Computed values

Calculations on positive charge carriers (holes) in RbK2PdF5 (space group P4/mbm) with r2SCAN + spin-orbit coupling (remark: The holes are so heavy that they may hop rather than move in bands, which the calculation assumes) yield a Seebeck coefficient at 900 K (doping 1e+18 per cm³) of 864 μV/K, a Seebeck coefficient at 900 K (doping 1e+19 per cm³) of 667 μV/K, a Seebeck coefficient at 900 K (doping 1e+20 per cm³) of 468 μV/K and a Seebeck coefficient at 900 K (doping 1e+21 per cm³) of 268 μV/K.
Calculations on electrons in LiAlSe2 (space group Pna21) with r2SCAN + spin-orbit coupling yield a Seebeck coefficient at 900 K (doping 1e+18 per cm³) of -681 μV/K, a Seebeck coefficient at 900 K (doping 1e+19 per cm³) of -484 μV/K, a Seebeck coefficient at 900 K (doping 1e+20 per cm³) of -300 μV/K and a Seebeck coefficient at 900 K (doping 1e+21 per cm³) of -133 μV/K.
With r2SCAN + spin-orbit coupling, we obtain for holes in BaAl2O4 (space group P6322) a Seebeck coefficient at 900 K (doping 1e+18 per cm³) of 835 μV/K, a Seebeck coefficient at 900 K (doping 1e+19 per cm³) of 637 μV/K, a Seebeck coefficient at 900 K (doping 1e+20 per cm³) of 438 μV/K and a Seebeck coefficient at 900 K (doping 1e+21 per cm³) of 237 μV/K.
Calculations on electron carriers in ZnBeS2 (space group Pmc21) with HSE06 + spin-orbit coupling yield a Seebeck coefficient at 900 K (doping 1e+18 per cm³) of -688 μV/K, a Seebeck coefficient at 900 K (doping 1e+19 per cm³) of -490 μV/K, a Seebeck coefficient at 900 K (doping 1e+20 per cm³) of -298 μV/K and a Seebeck coefficient at 900 K (doping 1e+21 per cm³) of -142 μV/K.
Calculations on electron carriers in Nd4Cu2O7 (space group C2/m) with HSE06 yield a Seebeck coefficient at 900 K (doping 1e+18 per cm³) of -600 μV/K, a Seebeck coefficient at 900 K (doping 1e+19 per cm³) of -404 μV/K, a Seebeck coefficient at 900 K (doping 1e+20 per cm³) of -232 μV/K and a Seebeck coefficient at 900 K (doping 1e+21 per cm³) of -130 μV/K.
Calculations on electron carriers in Ag2ZnSiTe4 (space group I-4) with HSE06 + spin-orbit coupling yield a Seebeck coefficient at 900 K (doping 1e+18 per cm³) of -567 μV/K, a Seebeck coefficient at 900 K (doping 1e+19 per cm³) of -374 μV/K, a Seebeck coefficient at 900 K (doping 1e+20 per cm³) of -206 μV/K and a Seebeck coefficient at 900 K (doping 1e+21 per cm³) of -87 μV/K.
Calculations on holes in ScGaS3 (space group Pnma) with HSE06 + spin-orbit coupling yield a Seebeck coefficient at 900 K (doping 1e+18 per cm³) of 754 μV/K, a Seebeck coefficient at 900 K (doping 1e+19 per cm³) of 556 μV/K, a Seebeck coefficient at 900 K (doping 1e+20 per cm³) of 359 μV/K and a Seebeck coefficient at 900 K (doping 1e+21 per cm³) of 173 μV/K.
Calculations on electron carriers in diamond (C) with HSE06 + spin-orbit coupling yield a Seebeck coefficient at 900 K (doping 1e+18 per cm³) of -696 μV/K, a Seebeck coefficient at 900 K (doping 1e+19 per cm³) of -497 μV/K, a Seebeck coefficient at 900 K (doping 1e+20 per cm³) of -302 μV/K and a Seebeck coefficient at 900 K (doping 1e+21 per cm³) of -126 μV/K.
With HSE06 + spin-orbit coupling, we obtain for positive charge carriers (holes) in Al2SiO (space group I-42d) a Seebeck coefficient at 900 K (doping 1e+18 per cm³) of 20 μV/K, a Seebeck coefficient at 900 K (doping 1e+19 per cm³) of 24 μV/K, a Seebeck coefficient at 900 K (doping 1e+20 per cm³) of 64 μV/K and a Seebeck coefficient at 900 K (doping 1e+21 per cm³) of 85 μV/K.
With r2SCAN + spin-orbit coupling, we obtain for positive charge carriers (holes) in Ca6SnO8 (space group Fm-3m) a Seebeck coefficient at 900 K (doping 1e+18 per cm³) of 887 μV/K, a Seebeck coefficient at 900 K (doping 1e+19 per cm³) of 689 μV/K, a Seebeck coefficient at 900 K (doping 1e+20 per cm³) of 490 μV/K and a Seebeck coefficient at 900 K (doping 1e+21 per cm³) of 292 μV/K.
With r2SCAN + spin-orbit coupling, we obtain for positive charge carriers (holes) in Sr4As2O (space group I4/mmm) a Seebeck coefficient at 900 K (doping 1e+18 per cm³) of 700 μV/K, a Seebeck coefficient at 900 K (doping 1e+19 per cm³) of 503 μV/K, a Seebeck coefficient at 900 K (doping 1e+20 per cm³) of 308 μV/K and a Seebeck coefficient at 900 K (doping 1e+21 per cm³) of 139 μV/K.
With r2SCAN + spin-orbit coupling, we obtain for electrons in MgTiSiO5 (space group Cc) a Seebeck coefficient at 900 K (doping 1e+18 per cm³) of -853 μV/K, a Seebeck coefficient at 900 K (doping 1e+19 per cm³) of -655 μV/K, a Seebeck coefficient at 900 K (doping 1e+20 per cm³) of -457 μV/K and a Seebeck coefficient at 900 K (doping 1e+21 per cm³) of -263 μV/K.
Calculations on positive charge carriers (holes) in sulvanite-type Cu3TaSe4 (space group P-43m) with r2SCAN + spin-orbit coupling yield a Seebeck coefficient at 900 K (doping 1e+18 per cm³) of 743 μV/K, a Seebeck coefficient at 900 K (doping 1e+19 per cm³) of 545 μV/K, a Seebeck coefficient at 900 K (doping 1e+20 per cm³) of 349 μV/K and a Seebeck coefficient at 900 K (doping 1e+21 per cm³) of 172 μV/K.
With r2SCAN + spin-orbit coupling, we obtain for electron carriers in anorthite (CaAl2Si2O8) (space group P-1) a Seebeck coefficient at 900 K (doping 1e+18 per cm³) of -541 μV/K, a Seebeck coefficient at 900 K (doping 1e+19 per cm³) of -345 μV/K and a Seebeck coefficient at 900 K (doping 1e+20 per cm³) of -162 μV/K.
With r2SCAN + spin-orbit coupling, we obtain for electrons in YbZnSn (space group P63mc) (remark: The undoped crystal's own electrons and holes change the coefficient by 10 μV/K or more up to 10²¹ per cm³ at 300 K, up to 10²¹ at 600 K and up to 10²¹ at 900 K, and the second set's often at heavier doping and lower temperature too. Those values hang on the overlap, and on giving electrons and holes the same relaxation time. r2SCAN can close a real gap) a Seebeck coefficient at 900 K (doping 1e+18 per cm³) of -67 μV/K, a Seebeck coefficient at 900 K (doping 1e+19 per cm³) of -67 μV/K, a Seebeck coefficient at 900 K (doping 1e+20 per cm³) of -66 μV/K and a Seebeck coefficient at 900 K (doping 1e+21 per cm³) of -61 μV/K.
With HSE06 + spin-orbit coupling, we obtain for electrons in delafossite CuTaN2 (space group R-3m) a Seebeck coefficient at 900 K (doping 1e+18 per cm³) of -720 μV/K, a Seebeck coefficient at 900 K (doping 1e+19 per cm³) of -522 μV/K, a Seebeck coefficient at 900 K (doping 1e+20 per cm³) of -325 μV/K and a Seebeck coefficient at 900 K (doping 1e+21 per cm³) of -139 μV/K.
Calculations on positive charge carriers (holes) in BN (space group P-6m2) with HSE06 + spin-orbit coupling yield a Seebeck coefficient at 900 K (doping 1e+18 per cm³) of 812 μV/K, a Seebeck coefficient at 900 K (doping 1e+19 per cm³) of 614 μV/K, a Seebeck coefficient at 900 K (doping 1e+20 per cm³) of 415 μV/K and a Seebeck coefficient at 900 K (doping 1e+21 per cm³) of 217 μV/K.
With r2SCAN + spin-orbit coupling, we obtain for electron carriers in InSnSe3 (space group P-1) (remark: The undoped crystal's own electrons and holes change the coefficient by 10 μV/K or more up to 10²¹ per cm³ at 300 K, up to 10²¹ at 600 K and up to 10²¹ at 900 K, and the second set's often at heavier doping and lower temperature too. Those values, of which some even have their sign reversed, hang on the overlap, and on giving electrons and holes the same relaxation time. r2SCAN can close a real gap. HSE06 gives these bands no gap) a Seebeck coefficient at 900 K (doping 1e+18 per cm³) of 1 μV/K, a Seebeck coefficient at 900 K (doping 1e+19 per cm³) of 1 μV/K, a Seebeck coefficient at 900 K (doping 1e+20 per cm³) of 1 μV/K and a Seebeck coefficient at 900 K (doping 1e+21 per cm³) of 2 μV/K.
With r2SCAN + spin-orbit coupling, we obtain for electrons in In4As3P (space group Pmm2) (remark: The undoped crystal's own electrons and holes change the coefficient by 10 μV/K or more up to 10¹⁸ per cm³ at 900 K, and the second set's often at heavier doping and lower temperature too. Those values hang on the gap, and on giving electrons and holes the same relaxation time. r2SCAN usually makes a gap too narrow. HSE06 gives these bands a gap of 0.59 eV) a Seebeck coefficient at 900 K (doping 1e+18 per cm³) of -145 μV/K and a Seebeck coefficient at 900 K (doping 1e+19 per cm³) of -102 μV/K.
With r2SCAN + spin-orbit coupling, we obtain for electron carriers in Mg(H2PO4)2·4H2O (space group P-1) a Seebeck coefficient at 900 K (doping 1e+18 per cm³) of -549 μV/K, a Seebeck coefficient at 900 K (doping 1e+19 per cm³) of -352 μV/K and a Seebeck coefficient at 900 K (doping 1e+20 per cm³) of -168 μV/K.
With r2SCAN + spin-orbit coupling, we obtain for electron carriers in TaO2 (space group Pbca) (remark: The undoped crystal's own electrons and holes change the coefficient by 10 μV/K or more up to 10²⁰ per cm³ at 300 K, up to 10²⁰ at 600 K and up to 10²⁰ at 900 K, and the second set's often at heavier doping and lower temperature too. Those values hang on the overlap, and on giving electrons and holes the same relaxation time. r2SCAN can close a real gap. HSE06 gives these bands a gap of 0.45 eV) a Seebeck coefficient at 900 K (doping 1e+18 per cm³) of -50 μV/K, a Seebeck coefficient at 900 K (doping 1e+19 per cm³) of -51 μV/K, a Seebeck coefficient at 900 K (doping 1e+20 per cm³) of -61 μV/K and a Seebeck coefficient at 900 K (doping 1e+21 per cm³) of -64 μV/K.
Calculations on holes in Ag2Al2Se3S (space group C2) with r2SCAN + spin-orbit coupling yield a Seebeck coefficient at 900 K (doping 1e+18 per cm³) of 794 μV/K, a Seebeck coefficient at 900 K (doping 1e+19 per cm³) of 596 μV/K, a Seebeck coefficient at 900 K (doping 1e+20 per cm³) of 397 μV/K and a Seebeck coefficient at 900 K (doping 1e+21 per cm³) of 201 μV/K.
With HSE06 + spin-orbit coupling, we obtain for electron carriers in BaAgInF6 (space group P312) a Seebeck coefficient at 900 K (doping 1e+18 per cm³) of -566 μV/K, a Seebeck coefficient at 900 K (doping 1e+19 per cm³) of -369 μV/K and a Seebeck coefficient at 900 K (doping 1e+20 per cm³) of -182 μV/K.
With r2SCAN + spin-orbit coupling, we obtain for electron carriers in Th3P4 (space group I-43d) (remark: The undoped crystal's own electrons and holes change the coefficient by 10 μV/K or more up to 10¹⁹ per cm³ at 600 K and up to 10¹⁹ at 900 K, and the second set's often at heavier doping and lower temperature too. Those values hang on the gap, and on giving electrons and holes the same relaxation time. r2SCAN usually makes a gap too narrow. HSE06 gives these bands a gap of 0.55 eV) a Seebeck coefficient at 900 K (doping 1e+18 per cm³) of -80 μV/K, a Seebeck coefficient at 900 K (doping 1e+19 per cm³) of -159 μV/K, a Seebeck coefficient at 900 K (doping 1e+20 per cm³) of -188 μV/K and a Seebeck coefficient at 900 K (doping 1e+21 per cm³) of -96 μV/K.